1. ilmenite-type ZnGeO3, 3 GPa: PBEsol a 4.964 Å, length of lattice vector c 13.72 Å, volumetric mass density 6.329 g/cm3, average nearest-neighbor distance ⟨dNN⟩ 1.895 Å, minimum distance from Ge to its nearest neighbors 1.873 Å, largest Ge–ligand distance in the first coordination shell 1.936 Å [experiment: ZnGeO3 (ilmenite type, high-pressure phase, R-3): a = 4.957, c = 13.86 Å]